DFT results

At the transition-state theory on optB88-vdW//r2SCAN+rVV10 level, the reaction HfCp(NMe2)3 → Hf(C5H5)(NMe2)2* + NMe2* (HfCp(NMe2)3 = (cyclopentadienyl)tris(dimethylamido)hafnium) at a full inhibitor layer of benzotriazole (bound by benzotriazole → C6H4N3* + ½ H2; 4.7 per nm²), less one molecule per cell, on bare Cu(111) (1.48 nm² cell, gas at 10 Pa) (remark: not checked against measurements; a surface atom is drawn up, over an unknown barrier; from a constrained structure, not a true saddle; the final products' energy is unknown; the inhibitors move aside, over an unknown barrier; with estimated vibrations) shows a log10 of the net turnover frequency in s⁻¹ at 150 °C, neglecting competing reactions of -28.0, a log10 of the net turnover frequency in s⁻¹ at 250 °C, neglecting competing reactions of -23.7 and a log10 of the net turnover frequency in s⁻¹ at 350 °C, neglecting competing reactions of -20.7.
At the PBE0-D3(BJ)/SMD//B3LYP-D4 level, the aqueous cleavage of the Si-Cl bond of SiCl3-Cl by water (3 further explicit waters, in pure water, associative path) (remark: this method missed its lab check) shows a Gibbs energy of activation at 25 °C taken as the largest increase from the reactants or any preceding minimum of 52.0 kJ mol⁻¹ and a log10 of the pseudo-first-order Eyring rate constant per bond in s⁻¹ at 25 °C in pure water of 3.7.
According to RPBE//rev-vdW-DF2, the reaction MoF4* → MoF3* + F* on Mo(321) (remark: this method puts whole depositions too far uphill) has a reaction energy with each species adsorbed separately of -0.84 eV.
At the harmonic transition-state theory on r2SCAN+rVV10//rev-vdW-DF2 level, the reaction Al(C2H5)(Cp)* → Al(Cp)* + C2H5* on Al-terminated RuAl(100) (remark: the same calculation in rev-vdW-DF2 missed its lab check on barriers) shows a log₁₀ of the forward rate constant k<sub>f</sub> (s⁻¹) at 200 °C of 5.2, a log₁₀ of the forward rate constant k<sub>f</sub> (s⁻¹) at 300 °C of 6.8, a log₁₀ of the forward rate constant k<sub>f</sub> (s⁻¹) at 400 °C of 8.0 and a log10 of the reverse rate constant in s⁻¹ at 300 °C, per site at unit coverages of 10.7.
According to HSE06 ΔSCF on r2SCAN geometries, an O atom (of a hydroxyl; neighbours Ga at 1.96 Å (which has 5 O), Zn at 2.12 Å (4 O), In at 2.40 Å (5 O); H at 0.996 Å; 1.0 Å from the defect) at interstitial H (charge +1; as a hydroxyl; nearest metals Ga at 2.5 Å, Zn at 2.6 Å, Zn at 2.7 Å, In at 2.7 Å and Zn at 3.1 Å) in a-InGaZnO<sub>4</sub> (remark: a learned potential made the glass; without the cell's charged background, about 0.2 eV higher per unit of positive charge) has an O 1s chemical shift in binding energy, referenced to the average of all O sites in the defect-free film of 1.45 eV.
According to rev-vdW-DF2, the reaction Ni(EtCp)2* → Ni(cyclo[C(CHCH3)CHCHCHCH])(EtCp)* + H* on Al/Ni-terminated NiAl(110) (remark: this method missed its lab check) has an activation energy from the adsorbed reactant of 0.87 eV and an E<sub>a</sub>,app (from the gas-phase reactant) of -0.17 eV.
According to PBE0-D3(BJ)//ωB97X-D3(BJ), the gas-phase dissociation CrO2H(OiPr) → CrO2(OiPr) + H (remark: not checked against measurements; the double hybrid and the other functionals disagree) has a BDE at 0 K of 2.12 eV.
According to ωB97M-V/SMD//B3LYP-D4 with 12 explicit outer waters, the aqueous equilibrium [Al(C2HO4)(H2O)4]²⁺ ⇌ [Al(C2O4)(H2O)4]⁺ + H⁺ (ligand, in any protonation state: oxalate) (remark: this method missed its lab check; the method's mean absolute error on like measurements is 1.6 log units) has an acid dissociation exponent at 25 °C of -6.4 and a standard reaction Gibbs energy at 25 °C of -36.4 kJ mol⁻¹.
At the HSE06-D3(BJ)//r2SCAN+rVV10 level, the reaction Cd* + 2 F* → Cd vacancy + CdF2(g) at a top Cd atom (originally bonded to 7 F) on CdF<sub>2</sub> (111) surface (A = 1.50 nm² per surface cell) (remark: not checked against measurements) shows a desorption energy of the volatile etch product of 4.23 eV.
At the RPBE//r2SCAN+rVV10 level, the etch step (*Si)(*SiH)2SiH + HCl(g) → (*SiH)2SiHCl + *SiH (HCl breaking the Si-Si back bond) on hydrogen-terminated silicon (110) with one Si-H bond per top-layer atom (1.25 nm² slab model) (remark: not checked against measurements) shows a binding energy of the reactant to the surface (negative if bound) of 0.03 eV and an energy change on forming the product from the separated reactants of 0.01 eV.
According to r2SCAN-D4//ωB97X-D3(BJ), the gas-phase reaction SiCl3(CH2CH2CH3) + cyclo[OSiH2OSiH2OSiH2OSiH2] → SiCl2(CH2CH2CH3)(OSiH2OSiH2OSiH2OSiH2Cl) (second reactant: a molecular model of a siloxane ring of four Si; surface modeled: silica) (remark: not checked against measurements; part of the path wasn't followed, so the barrier may be higher) has a singlet TS enthalpy relative to isolated reactants (T = 298 K) of 110.3 kJ mol⁻¹.
At the optB88-vdW//r2SCAN+rVV10 level, the reaction [C5H14NSi]* + Hf(MeCp)2Me(OMe) → Me* + [C5H14NSi]Hf(MeCp)2(OMe)* (Hf(MeCp)2Me(OMe) = methoxo(methyl)bis(methylcyclopentadienyl)hafnium) at a full inhibitor layer of (dimethylamino)trimethylsilane (bound by SiMe3(NMe2) → SiC5H14N* + ½ H2; 1.9 per nm²) on clean ruthenium (0001) surface (slab cell with a surface area of 1.57 nm²) (remark: not checked against measurements) shows an energy of the adsorbed products relative to the separated reactants of 0.07 eV.
According to r2SCAN+rVV10, a free-standing (011) film of 5 cation layers cut from polar orthorhombic (Pmn21) HfO2 (indexed on a 3.4 × 5.1 × 3.8 Å cell, with 1 × (OH⁻ added on the positive face and H⁺ added on the negative face) per 43 Å² cell, faces named by its polarization as cut) (remark: not checked against measurements; the film left that phase as it relaxed, and what it became depends on the search) has a cation layer 1–2 spacing (numbering from the +P face) of 3.105 Å, a cation layer 2–3 spacing (numbering from the +P face) of 2.982 Å, a cation layer 3–4 spacing (numbering from the +P face) of 2.986 Å and a cation layer 4–5 spacing (numbering from the +P face) of 2.979 Å.
At the TASK level, Mg on Ga's site near the interface of amorphous Al2O3 on amorphous InGa3Zn2O8 (2.3 Å into the amorphous InGa3Zn2O8 from interface 1) (remark: one site in one model; the glass itself may hold the carrier; the same calculation in HSE06 missed its lab check) shows an E(0/-1) − E<sub>V</sub>, with E<sub>V</sub> of amorphous InGa<sub>3</sub>Zn<sub>2</sub>O<sub>8</sub> of 0.00 eV.
According to r2SCAN, W on Zr's site in monoclinic ZrO2 (space group P21/c) (in its lowest form at each charge) (remark: not checked against measurements) has a (+1/+2) level relative to the valence band maximum of 2.38 eV, a dε(+2/+1)/dP, referenced to the VBM of 7 meV/GPa and a linear pressure coefficient of E<sub>CBM</sub> − ε(+2/+1) of -7 meV/GPa.
According to LAK + defect scattering theory, interstitial P in Ir (space group Fm-3m) (remark: spin-orbit coupling would change it) has a Δρ<sub>0</sub>/c in the dilute limit of 4.94 μΩ cm per at.%.
According to r2SCAN ΔSCF on r2SCAN+rVV10 geometries, a Si atom (in a molecule with no bond to the surface; bonded to N and 3 C; one of 2 alike) of intact adsorbed SiMe3(NHSiMe3) on α-cristobalite SiO<sub>2</sub>(101) surface with 4.9 single silanol groups per nm² (surface coverage 0.61 nm⁻²) (remark: not checked against measurements) has a core-level Si 2p3/2 binding-energy shift (relative to Si bonded to N and 3 C in gaseous SiMe3(NHSiMe3)) of 0.09 eV, an initial-state part of the Si 2p3/2 shift (relative to Si bonded to N and 3 C in gaseous SiMe3(NHSiMe3)) of 0.69 eV and a final-state (screening) part of the Si 2p3/2 shift (relative to Si bonded to N and 3 C in gaseous SiMe3(NHSiMe3)) of -0.60 eV.
At the PBE0-D3(BJ)/SMD//B3LYP-D4 level, the aqueous cleavage of the Si-O bond of SiF3-OSi(CH3)3 (a cluster model of a silylated oxide or low-k film) by F⁻ (explicit solvation by 3 further H2O, 1 mol dm⁻³ etchant, by an associative mechanism) (remark: this method missed its lab check; no saddle was found, so a constrained structure stands in for it) shows a Gibbs free energy of the first transition state (Si-F bond formation) relative to the separated reactants at 25 °C of 36.8 kJ mol⁻¹.
According to r2SCAN+rVV10, Sb_6 cluster supported on a WSe<sub>2</sub> monolayer (adsorbed without reacting with the surface) (remark: this method missed its lab check; the flat form isn't level) has an energy of the heaped or upright form less the flat-lying form of -1.90 eV.
At the r2SCAN level, polar orthorhombic (Pca21) Hf0.5Zr0.5O2 with Ti on 12.5% of the cation sites (stress-free, one quasi-random Hf14Zr14Ti4O64 cell) (remark: not checked against measurements; uncertain, as one strain is very soft) shows a Hill-averaged bulk modulus of 155 GPa and a Hill-averaged shear modulus of 98 GPa.
At the HSE06-D3(BJ)//r2SCAN+rVV10 level, the reaction [C5H7O2]* + MoCp2H2 → H* + [C5H7O2]MoH(C5H5)2 (MoCp2H2 = bis(cyclopentadienyl)dihydridomolybdenum) at a full inhibitor layer of acetylacetone (enol) (bound by Hacac + NH2* → C5H7O2* + NH3; 3.4 per nm²) on amorphous Si3N4 with 4.3 NH2 and 4.3 NH per nm² (1.16 nm² cell) (remark: not checked against measurements; a structure isn't fully relaxed; from a constrained structure, not a true saddle; its edge-sharing tetrahedra may be unusually reactive; one patch of a glass that a learned potential made; the slab has a lower form) shows a transition-state energy relative to the separated reactants of 5.82 eV and an activation barrier relative to the adsorbed state of 6.52 eV.
According to PBEsol (partly with r2SCAN force constants) + T-matrix and Boltzmann transport, C<sub>i</sub> in germanium (Ge) (defect charge +1, spin moment 1 μ<sub>B</sub>, 1×10²⁰ defects per cm³, phonon-electron scattering not included) (remark: the same calculation in r2SCAN missed its lab check on dopants that give free carriers; leaves out scattering by the defect's spin or reorientation; rough, as its electronic state depends on the k-points; the host's gap nearly or wholly closes in this functional; the force constants are rough; sensitive to a small gap between the defect's levels) has a loss of lattice thermal conductivity (LTC) at 300 K of 45 % and a defect-induced thermal resistivity at 300 K of 17 m K/kW.
According to r2SCAN, an O atom (bonded to 3 Ga; 3.45 Å from the defect) at an O vacancy (charge +2; the missing O was bonded to 3 Ga; nearest metals Ga at 2.4 Å, Ga at 2.5 Å, Ga at 2.6 Å, Ga at 3.5 Å and Ga at 3.5 Å) in a-Ga<sub>2</sub>O<sub>3</sub> (remark: such values missed their lab check; a learned potential made the glass; includes a lasting rearrangement of the glass) has a nuclear quadrupole coupling constant C_Q of ¹⁷O of 5.63 MHz and an electric-field-gradient (EFG) asymmetry η of 0.17.
At the scalar-relativistic r2SCAN level, an isolated B⁰–V⁰ atom pair (most stable electronic state found, E = 0 for the dissociated atoms) (remark: not checked against measurements) shows an interatomic potential at 0.35 Å of 733.3 eV, an interatomic potential at 0.4 Å of 525.2 eV, an interatomic potential at 0.45 Å of 388.9 eV and an interatomic potential at 0.5 Å of 293.9 eV.